Computed values

Q: What does r²SCAN+rVV10 give for a freestanding sheet of ordered In0.5Ga0.5Se in Cm, monoclinic (3 layers thick) (remark: doubtful)?
A: The electron affinity is 3.89 eV.